Formula, Symmetry, Method, Remark, Result
TaW5, Cmmm, HSE06, without LO-TO splitting, highest-frequency Γ mode without LO–TO splitting 230 cm⁻¹
In2Al5Sb4As3, R3m, HSE06, -, calculated bandgap 1.04 eV